Formula, System, Method, Remark, Result
an extra N atom in amorphous WN, "mean over cells, without zero-point energy", PBEsol on rescaled r2SCAN geometries, not checked against measurements; a cell of the glass isn't fully settled; a learned potential made the glass, ΔE_sol per atom from N2(g) at the lowest-energy site -0.74 eV
additional N atom in a-Ta2N, "in one cell, at the most stable site, with nearby atoms Ta 2.08, Ta 2.09, Ta 2.10, Ta 2.18, Ta 2.28 Å away, without zero-point energy", DFT-r2SCAN, not checked against measurements; a learned potential made the glass, ΔE_sol per atom from N2(g) at the lowest-energy site -2.32 eV
additional H atom in a-TiSi, "most favorable site in a single supercell, 1.86, 1.89, 1.92 and 1.93 Å from nearby Ti atoms, zero-point energy not included", DFT-r2SCAN, not checked against measurements; a learned potential made the glass, ΔE_sol per atom from H2(g) at the lowest-energy site -0.51 eV
an extra O atom in amorphous Ti37Al27C36, "mean over cells, without zero-point energy", PBEsol on rescaled r2SCAN geometries, "not checked against measurements; the glass itself settled at a site, which makes this unsure; a site's energy may be too low, if the glass itself settled; a most stable site has a host atom moved to another place, and a lower one may have been missed; a learned potential made the glass", energy change per atom on dissolving from triplet O2 gas into the most stable site -4.43 eV
additional F atom in a-Ti35Al15N50, "in one cell, at the most stable site, with nearby atoms Al 1.82, Al 1.97, Ti 2.27 Å away, without zero-point energy", PBEsol on rescaled r2SCAN geometries, not checked against measurements; a learned potential made the glass, ΔE_sol per atom from F2(g) at the lowest-energy site -4.84 eV
additional O atom in a-WSi2, "average over simulation cells, zero-point energy not included", RPBE on rescaled r2SCAN geometries, "not checked against measurements; the glass itself settled at a site, which makes this unsure; a learned potential made the glass", energy change per atom on dissolving from triplet O2 gas into the most stable site -2.40 eV
additional F atom in a-Ru50Ta50, "in one cell, at the most stable site, with nearby atoms Ta 2.15, Ta 2.16, Ru 2.28, Ta 2.28, Ta 2.68 Å away, without zero-point energy", PBEsol on rescaled r2SCAN geometries, not checked against measurements; a learned potential made the glass, ΔE_sol per atom from F2(g) at the lowest-energy site -1.59 eV
additional F atom in a-Ta4N5, "single cell, lowest-energy site, Ta neighbors at 2.09, 2.25 and 2.40 Å, no ZPE", DFT-r2SCAN, "not checked against measurements; a most stable site has a host atom moved to another place, and a lower one may have been missed; a learned potential made the glass", ΔE_sol per atom from F2(g) at the lowest-energy site -4.73 eV
an extra N atom in amorphous Ru50Ta50, "mean over cells, without zero-point energy", PBEsol on rescaled r2SCAN geometries, not checked against measurements; a learned potential made the glass, ΔE_sol per atom from N2(g) at the lowest-energy site -2.09 eV
additional C atom in a-Ti42Si8N50, "in one cell, at the most stable site, with nearby atoms Si 1.88, Ti 2.09, Ti 2.18, Ti 2.23, Ti 2.30, Ti 2.30 Å away, without zero-point energy", RPBE on rescaled r2SCAN geometries, not checked against measurements; a learned potential made the glass, "solution energy at the most stable site (per atom, from diamond) -0.01 eV"
additional F atom in a-TiN, "average over simulation cells, zero-point energy not included", DFT-r2SCAN, "not checked against measurements; a cell of the glass isn't fully settled; a most stable site has a host atom moved to another place, and a lower one may have been missed; a learned potential made the glass", ΔE_sol per atom from F2(g) at the lowest-energy site -4.60 eV
additional F atom in a-Ta36Si14N50, "in one cell, at the most stable site, with nearby atoms Ta 2.05, Ta 2.19, N 2.42 Å away, without zero-point energy", RPBE on rescaled r2SCAN geometries, not checked against measurements; a learned potential made the glass, ΔE_sol per atom from F2(g) at the lowest-energy site -3.34 eV
additional O atom in a-TaC, "average over simulation cells, zero-point energy not included", PBEsol on rescaled r2SCAN geometries, "not checked against measurements; the glass itself settled at a site, which makes this unsure; a most stable site has a host atom moved to another place, and a lower one may have been missed; a learned potential made the glass", energy change per atom on dissolving from triplet O2 gas into the most stable site -3.73 eV
additional F atom in a-Mo2C, "most favorable site in a single supercell, 2.22, 2.23, 2.23 and 2.26 Å from nearby Mo atoms, zero-point energy not included", PBEsol on rescaled r2SCAN geometries, "not checked against measurements; a most stable site has a host atom moved to another place, and a lower one may have been missed; a learned potential made the glass", ΔE_sol per atom from F2(g) at the lowest-energy site -1.04 eV
an extra H atom in amorphous Ti42Si8N50, "in one cell, at the most stable site, with nearby atoms Ti 2.06, Ti 2.08, Ti 2.16, Ti 2.27 Å away, without zero-point energy", PBEsol on rescaled r2SCAN geometries, not checked against measurements; a learned potential made the glass, ΔE_sol per atom from H2(g) at the lowest-energy site -0.38 eV
additional H atom in a-WN, "single cell, lowest-energy site, N neighbors at 1.03, 2.33 and 2.40 Å, no ZPE", DFT-r2SCAN, not checked against measurements; a learned potential made the glass, ΔE_sol per atom from H2(g) at the lowest-energy site -0.31 eV